Simulation summary

orthorhombic CsCdH (Cmcm, #63) / r²SCAN+rVV10 / formation energy -0.15 eV per atom
monoclinic FeRhP6 (C2/m, #12) / DFT-r2SCAN / formation energy -0.48 eV per atom